Cr₂WN₃ (space group P6₃/mmc); DFT-r2SCAN; cell volume per atom 9.4 A^3/atom
In₂Sn₂S₅ (space group C2/m); r2SCAN+rVV10; cell volume per atom 25.2 A^3/atom
Zn₂O(CN₂) (space group P4̄m2); r2SCAN+rVV10; cell volume per atom 12.3 A^3/atom
ZrCoNi₂P (space group F4̄3m); r2SCAN+rVV10; cell volume per atom 12.3 A^3/atom